Crystal; Case; Functional; Remark; Shortest adsorbate–surface O–Ir distance [Å]; d_min(H···O) of O-H···O hydrogen bonds, adsorbate H to acceptor [Å]; Largest change in C-O bond length on adsorption [Å]; Largest change in O-H bond length on adsorption [Å]
EtCOOH adsorbed on Ir(111), with a quarter layer of O in fcc hollows (2×2); molecularly adsorbed at 0.98 per nm²; r²SCAN+rVV10; at best metastable, as a reacted form is lower in r2SCAN+rVV10; 2.11; 1.60; -0.055; 0.034